Calculated properties

vdW-DF3-opt1 gives Rb2ScGaBr6 (R-3) a softest optical mode frequency at q = 0 (negative if unstable) of 15.37 cm-1.
r2SCAN meta-GGA gives SrIn2O4 (Pnma) (+1.6% biaxial strain in the (001) plane) a softest optical mode frequency at q = 0 (negative if unstable) of 66.93 cm-1, an average electronic part of the relative permittivity of 4.226 and a long-wavelength index of refraction (isotropic average) of 2.056.